DFT results

crystal	system	method	remark	change in transition-state energy from the clean surface, with both energies relative to the gas [eV]
the reaction Ru(acac)3* → Ru(CH3C(O)CHC(CH2)O)(acac)2* + H* on Ru(0001) precovered with 15.7 Zn per nm²	1.59 nm² cell, acac: acetylacetonate	rev-vdW-DF2	this method missed its lab check on clean surfaces' barriers; it binds differently on the clean surface	3.96
the reaction CH3CH(CH3)OH* → CH3CH(CH3)O* + H* on Mo(110) precovered with 2.9 (CH3)3CN per nm²	1.75 nm² cell	optB88-vdW//rev-vdW-DF2	the same calculation in rev-vdW-DF2 missed its lab check on clean surfaces' barriers; the clean surface's cell may differ in width	0.42
decomposition of surface-bound (CH3)3CNH2 to surface-bound CH3C(CH2)(CH3)NH2 and H on Ir(111) with 7.8 coadsorbed NH per nm²	1.03 nm² cell	RPBE//rev-vdW-DF2	the layer has a lower arrangement that the search missed; the barrier may be too high, as the path starts above the reactants' lowest state; the layer rearranges into a higher form than its reference, and a lower one may exist; it binds differently on the clean surface	1.90